compound  case  functional  distance from the V atom to its nearest neighbour, N (charge +2) [Å]  displacement of the V atom from the lattice site (charge +2) [Å]  distance from the V atom to its nearest neighbour, N (charge +1) [Å]  displacement of the V atom from the lattice site (charge +1) [Å]  distance from the V atom to its nearest neighbour, N (charge 0) [Å]  displacement of the V atom from the lattice site (charge 0) [Å]
gallium nitride  vanadium-for-gallium substitution  DFT-r2SCAN  1.83  0.02  1.90  0.04  1.97  0.05